Within PBEsol on HSE06 geometries, Mo at the Si position in 3C-SiC (3C polytype, charge +1, spin 1/2, about D2d symmetry, nucleus: Si with 4 C at 1.88 to 1.89 Å, 6.18 Å from the atom with the most spin, mean of 8 alike) is found to have a net spin on the atom (in its Voronoi cell) of 0.002 electrons.

Within DD-PBE0 on HSE06 geometries, a pair made of Ga at a substitutional site and Au at a substitutional site in diamond cubic Si (charge -1, spin 1/2, about Cs symmetry, nucleus: Si with 3 Si at 2.34 to 2.37 Å and 1 Ga at 2.39 Å, 4.49 Å from the atom with the most spin, mean of 2 alike) is found to have a net spin on the atom (in its Voronoi cell) of 0.020 electrons.

W at the Hf position in HfO2 (space group Pca21, #29) (charge +1, spin 1/2, about C1 symmetry, nucleus: Hf with 7 O at 2.03 to 2.26 Å, 3.47 Å from the atom with the most spin) was studied in r2SCAN on HSE06 geometries (remark: the electron may be partly the host's own), where its net spin on the atom (in its Voronoi cell) equals 0.003 electrons.

Within HSE, a pair made of N at the O position and Ge at the Y position in cubic Y2O3 (space group Ia-3, #206) (charge +3, spin 1/2, on the Y site with 6 O at a mean 2.28 Å, about C1 symmetry, nucleus: Y with 5 O at 2.16 to 2.28 Å, 3.27 Å from the atom with the most spin) is found to have a net spin on the atom (in its Voronoi cell) of 0.003 electrons and a net p spin on the atom (in its PAW sphere) of 0.001 electrons.

Si on Hf's site next to interstitial H in HfSiO4 (space group I41/amd) (charge +2, spin 1/2, about C1 symmetry, nucleus: Si with 5 O at 1.68 to 1.92 Å and 1 Si at 2.51 Å, part of the defect, 3.18 Å from the atom with the most spin) was studied in HSE, where its net spin on the atom (in its Voronoi cell) equals -0.002 electrons.

A pair made of Se at the As position and N at the As position in cubic GaAs (charge 0, spin 1/2, about Cs symmetry, nucleus: Ga with 4 As at 2.45 to 2.47 Å, 7.61 Å from the atom with the most spin, mean of 2 alike) was studied in r2SCAN on HSE06 geometries (remark: this charge is never the stable one; the cell is far too small for this state), where its net spin on the atom (in its Voronoi cell) equals 0.016 electrons.

A pair made of Mn at the Ga position and Cd at the Ga position in wurtzite GaN (space group P63mc, #186) (charge -1, spin 2, about Cs symmetry, nucleus: N with 1 Mn at 1.87 Å, 2 Ga at 1.90 Å and 1 Cd at 2.22 Å, 1.87 Å from the atom with the most spin) was studied in r2SCAN on HSE06 geometries, where its net spin on the atom (in its Voronoi cell) equals -0.021 electrons.

Within PBEsol on HSE06 geometries, interstitial Fe in diamond-cubic Ge (space group Fd-3m) (at the measured lattice, charge +1, spin 3/2, about C3v symmetry, nucleus: Ge with 4 Ge at 2.43 to 2.49 Å and 1 Fe at 2.57 Å, 2.57 Å from the atom with the most spin) is found to have a net spin on the atom (in its Voronoi cell) of 0.020 electrons.

Within PBEsol on HSE06 geometries, a pair made of a vacant O site and W at the Hf position in HfZrO4 (space group Pc, #7) (polar orthorhombic phase, Hf and Zr in alternate (001) planes, charge +3, spin 1/2, on the O site with 2 Hf and 2 Zr at a mean 2.19 Å, about C1 symmetry, nucleus: Zr with 7 O at 2.03 to 2.32 Å, 3.4 Å from the atom with the most spin) is found to have a net spin on the atom (in its Voronoi cell) of 0.014 electrons.

Au at the In position in cubic InP (space group F-43m, #216) (charge +1, spin 3/2, about Td symmetry, nucleus: Au with 4 P at 2.45 to 2.46 Å, part of the defect and with the most spin) was studied in DD-PBE0 on HSE06 geometries (remark: the ground state is unsure), where its net spin on the atom (in its Voronoi cell) equals 0.436 electrons.

Within DD-PBE0 on HSE06 geometries, a pair made of H at an interstitial site and La at the Zr position in monoclinic ZrO2 (charge +1, spin 1/2, about C1 symmetry, nucleus: La with 7 O at 2.29 to 2.45 Å and 1 H at 2.86 Å, part of the defect, 2.35 Å from the atom with the most spin) (remark: a lower, rearranged state exists) is found to have a net spin on the atom (in its Voronoi cell) of 0.025 electrons.

Al on Ga's site next to Ti on Ga's site in β-Ga2O3 (space group C2/m) (charge 0, spin 1/2, on the Ga site with 6 O at a mean 2.00 Å and the Ga site with 6 O at a mean 2.00 Å, about C1 symmetry, nucleus: Ti with 6 O at 1.96 to 2.15 Å, part of the defect and with the most spin) was studied in r2SCAN on HSE06 geometries, where its net spin on the atom (in its Voronoi cell) equals 0.885 electrons.

A pair made of Zr at the Si position and P at the Si position in α-quartz SiO2 (space group P3221, #154) (charge 0, spin 1/2, about C1 symmetry, nucleus: P with 4 O at 1.58 to 1.73 Å, part of the defect and with the most spin) was studied in r2SCAN on HSE06 geometries (remark: this charge is never the stable one), where its net spin on the atom (in its Voronoi cell) equals 0.554 electrons.

A pair made of Zr at the Al position and Hf at the Al position in wurtzite AlN (charge +1, spin 1/2, about C1 symmetry, nucleus: Zr with 4 N at 2.04 to 2.10 Å, part of the defect and with the most spin) was studied in r2SCAN on HSE06 geometries, where its net spin on the atom (in its Voronoi cell) equals 0.309 electrons.

Vanadium at the La position in hexagonal La2O3 (space group P-3m1, #164) (charge 0, spin 1, about C3v symmetry, nucleus: La with 7 O at 2.36 to 2.75 Å, 3.93 Å from the atom with the most spin, mean of 6 alike) was studied in PBEsol on HSE06 geometries, where its net spin on the atom (in its Voronoi cell) equals 0.005 electrons.

A pair made of O at a substitutional site and Ge at a substitutional site in C (space group Fd-3m, #227) (charge +1, spin 1/2, about Cs symmetry, nucleus: C with 3 C at 1.48 to 1.50 Å, with the most spin) was studied in r2SCAN on HSE06 geometries, where its net spin on the atom (in its Voronoi cell) equals 0.662 electrons.